a Si vacancy near the interface of SiO2 on 4H-SiC(1-100), 3.8 Å into the 4H-SiC from interface 2, at a site bonded to 4 C | hybrid DFT (HSE06) (remark: one site in one model; the defect moves or rebonds away from this site; this method missed its lab check) | disproportionation energy U_eff for 2 D^q → D^(q+1) + D^(q−1), q = +1: 0.68 eV | disproportionation energy U_eff for 2 D^q → D^(q+1) + D^(q−1), q = 0: 0.55 eV | disproportionation energy U_eff for 2 D^q → D^(q+1) + D^(q−1), q = -1: -0.03 eV
interstitial O in amorphous In-Zn oxide (In:Zn = 5:1), at a site where it rests at charge 0 as a peroxide ion, with O bonded to In at 2.12 Å, In at 2.19 Å, and O bonded to In at 2.18 Å, In at 2.42 Å | DD-PBE0 (remark: a learned potential made the glass; not checked against measurements, and a related check on crystals missed; a single hole may be bound too weakly; one site in one model) | U_eff: -1.20 eV
As_Ga defect near the Al2O3/In0.5Ga0.5As(001) interface with cation termination, 0.6 Å into the In0.5Ga0.5As from interface 1, the upper cation-terminated (001) face of In0.5Ga0.5As against Al2O3, at a site bonded to 2 As + 2 O | hybrid DFT (HSE06) (remark: one site in one model; not converged with the cell's size; this method missed its lab check) | disproportionation energy U_eff for 2 D^q → D^(q+1) + D^(q−1), q = +1: -0.25 eV | disproportionation energy U_eff for 2 D^q → D^(q+1) + D^(q−1), q = 0: 1.37 eV | disproportionation energy U_eff for 2 D^q → D^(q+1) + D^(q−1), q = -1: -0.02 eV
a Ge vacancy near the interface of SiO2 on Si0.75Ge0.25(110) strained to Si, 8.7 Å into the Si0.75Ge0.25 from interface 1, at a site bonded to 2 Ge + 2 Si | TASK (remark: one site in one model; the same calculation in HSE06 missed its lab check) | disproportionation energy U_eff for 2 D^q → D^(q+1) + D^(q−1), q = +1: 0.24 eV | disproportionation energy U_eff for 2 D^q → D^(q+1) + D^(q−1), q = 0: 0.68 eV | disproportionation energy U_eff for 2 D^q → D^(q+1) + D^(q−1), q = -1: 0.42 eV | disproportionation energy U_eff for 2 D^q → D^(q+1) + D^(q−1), q = -2: 0.42 eV
interstitial H near the interface of SiO2 on relaxed Si0.25Ge0.75(001), 2.8 Å into the amorphous SiO2 from interface 2, bonded to 1 Ge at charge +1, bonded to 1 H at charge -1 | HISS (remark: one site in one model; the defect moves or rebonds away from this site; its depth differs with its charge; the same calculation in HSE06 missed its lab check) | disproportionation energy U_eff for 2 D^q → D^(q+1) + D^(q−1), q = 0: 0.12 eV
oxygen vacancy near the a-HfO2/a-Al2O3 interface, 0.1 Å into the amorphous Al2O3 from interface 1, at a site bonded to 1 Al + 2 Hf | hybrid DFT (HSE06) (remark: one site in one model; this method missed its lab check) | disproportionation energy U_eff for 2 D^q → D^(q+1) + D^(q−1), q = -1: 0.65 eV
C dangling-bond defect with three C back-bonds near the SiO2/diamond(111) interface, 0.9 Å into the diamond from interface 1 | DFT (r2SCAN) (remark: one site in one model; the same calculation in HSE06 failed its lab check on Si and SiC) | disproportionation energy U_eff for 2 D^q → D^(q+1) + D^(q−1), q = 0: 3.07 eV
substitutional In on an Hf site near the amorphous HfO2/amorphous InGa3Zn2O8 interface, 2.2 Å into the amorphous HfO2 from interface 2, at a site bonded to 6 O | hybrid DFT (HSE06) (remark: one site in one model; involves a charge at which the stack's own anions bond to each other; this method missed its lab check) | disproportionation energy U_eff for 2 D^q → D^(q+1) + D^(q−1), q = 0: -0.43 eV